* alpha-quartz SiO₂, S on the O site paired with Sn on the Si site, q = 0: DFT-r2SCAN (remark: such values missed their lab check) O 1s XPS binding energy shift from the pristine host (initial-state approximation, one atom 2.4 Å away from the defect center) -0.29 eV, O 1s XPS binding energy shift from the pristine host (initial-state approximation, one atom 2.5 Å away from the defect center) -0.15 eV, Si 2p XPS binding energy shift from the pristine host (initial-state approximation, one atom 2.6 Å away from the defect center) 0.09 eV, O 1s XPS binding energy shift from the pristine host (initial-state approximation, one atom 2.7 Å away from the defect center) 0.04 eV, initial-state O 1s ΔBE referenced to the defect-free host (1 atom, distance to defect center 3.2 Å, algebraic minimum over 2 nonequivalent sites at that distance) 0.05 eV, initial-state O 1s core-level shift (CLS, binding-energy scale) from pristine bulk for one atom in the shell 3.2 Å from the defect center, higher in value of the shell's 2 site classes 0.17 eV
* monoclinic HfO₂ (No. 14), F on the O site paired with F on the O site, net charge -2, at the O lattice position having 3 Hf atoms 2.04 to 2.14 Å away: DFT-r2SCAN (remark: such values missed their lab check) initial-state O 1s ΔBE referenced to the defect-free host (1 atom, distance to defect center 3.7 Å, algebraic minimum over 2 nonequivalent sites at that distance) -0.45 eV, initial-state O 1s core-level shift (CLS, binding-energy scale) from pristine bulk for one atom in the shell 3.7 Å from the defect center, higher in value of the shell's 2 site classes -0.36 eV, O 1s XPS binding energy shift from the pristine host (initial-state approximation, one atom 3.9 Å away from the defect center) -0.32 eV, O 1s XPS binding energy shift from the pristine host (initial-state approximation, one atom 4.0 Å away from the defect center) -0.49 eV, O 1s XPS binding energy shift from the pristine host (initial-state approximation, one atom 4.1 Å away from the defect center) -0.29 eV, O 1s XPS binding energy shift from the pristine host (initial-state approximation, one atom 4.6 Å away from the defect center) -0.53 eV